Computed values

diamond cubic Si (No. 227), hydrogen–silver complex (H_i–Ag_Si), total magnetic moment 2 μB for q = 0 and 1 μB for q = -1 by HSE06 (remark: the spin is unsure; such barriers missed their lab check, and real ones can be far lower) → Marcus capture barrier (electron capture at charge 0) 0.10 eV, Marcus capture barrier (hole capture at charge -1) 0.66 eV
low quartz (SiO2), carbon atom occupying an oxygen lattice site (CO), total magnetic moment 2 μB for q = 0 and 1 μB for q = -1 by HISS (remark: such barriers missed their lab check, and real ones can be far lower) → Marcus capture barrier (electron capture at charge 0) 0.51 eV
wurtzite GaN (P63mc), Sc on Ga's site next to a vacancy of Ga, net spin 3 μB at charge 0 and 2 μB at charge -1 by HSE06 (remark: the spin is unsure; other motions may carry the capture; the carrier moves to other atoms on the way, and a lower barrier may exist; such barriers missed their lab check, and real ones can be far lower) → Marcus capture barrier (electron capture at charge 0) 0.88 eV
monoclinic ZrO2 (P21/c), Os on Zr's site, net spin 3 μB at charge +1 and 2 μB at charge 0 by DD-r²SCAN (remark: such barriers missed their lab check, and real ones can be far lower) → Marcus capture barrier (electron capture at charge +1) 1.15 eV
wurtzite AlN (P63mc), Zr on Al's site, net spin 0 μB at charge +1 and 1 μB at charge 0 by HISS (remark: such barriers missed their lab check, and real ones can be far lower) → Marcus capture barrier (electron capture at charge +1) 0.14 eV
m-HfO2, nickel atom occupying a hafnium lattice site (NiHf), total magnetic moment 1 μB for q = -1 and 2 μB for q = -2 by r2SCAN (remark: the spin is unsure; the host also self-traps holes; such barriers missed their lab check, and real ones can be far lower) → Marcus capture barrier (hole capture at charge -2) 0.01 eV
HfZrO4 (No. 7), cobalt atom occupying a hafnium lattice site (CoHf), total magnetic moment 5 μB for q = 0 and 4 μB for q = -1 by DD-r²SCAN (remark: the same atoms are lower as another defect; a real capture probably passes through an excited state; the host also self-traps holes; such barriers missed their lab check, and real ones can be far lower) → Marcus capture barrier (hole capture at charge -1) 0.01 eV
diamond-cubic Ge (Fd-3m), N on Ge's site next to a vacancy of Ge, net spin 1 μB at charge 0 and 0 μB at charge -1 by HSE06 (remark: the spin is unsure; other motions may carry the capture; depends on the cell's size; such barriers missed their lab check, and real ones can be far lower) → Marcus capture barrier (electron capture at charge 0) 0.46 eV
4H-SiC, cadmium atom occupying a silicon lattice site (CdSi), at the h site of Si, total magnetic moment 2 μ_B for q = 0 and 1 μ_B for q = -1 by HSE06 (remark: the carrier changes its orbital on the way; such barriers missed their lab check, and real ones can be far lower) → Marcus capture barrier (hole capture at charge -1) 0.33 eV
zinc blende SiGe, niobium atom occupying a silicon lattice site (NbSi), ordered alloy, total magnetic moment 1 μB for q = 0 and 2 μB for q = -1 by DD-r²SCAN (remark: such barriers missed their lab check, and real ones can be far lower) → Marcus capture barrier (hole capture at charge -1) 1.06 eV
alpha-Al2O3 (No. 167), vacancy on the aluminum sublattice (VAl), net magnetization 2 μB (q = -1), 1 μB (q = -2), metastable geometry for q = -1 by DD-r²SCAN (remark: such barriers missed their lab check, and real ones can be far lower) → Marcus capture barrier (hole capture at charge -2) 0.17 eV
beta-Si3N4 (No. 176), interstitial iridium (Ir_i), total magnetic moment 2 μB for q = +1 and 1 μB for q = 0 by r2SCAN (remark: other motions may carry the capture; such barriers missed their lab check, and real ones can be far lower) → Marcus capture barrier (electron capture at charge +1) 0.27 eV
zinc-blende GaAs (F-43m), vanadium (V, which isn't a vacancy) on Ga's site, net spin 2 μB at charge 0 and 3 μB at charge -1 by HSE06 (remark: such barriers missed their lab check, and real ones can be far lower) → Marcus capture barrier (electron capture at charge 0) 0.00 eV, classical capture barrier from the configuration-coordinate curves (hole capture at charge -1) 1.41 eV, Marcus capture barrier (hole capture at charge -1) 1.50 eV
monoclinic Ga2O3, vacancy on the gallium sublattice (VGa), at the Ga site with 4 O neighbors (average distance 1.84 Å), spin moment 2 μB in the +1 charge state and 1 μB in the 0 charge state by HSE06 (remark: the same atoms are lower as another defect; one charge is never the lowest (negative U); the host also self-traps holes; such barriers missed their lab check, and real ones can be far lower) → Marcus capture barrier (hole capture at charge 0) 0.02 eV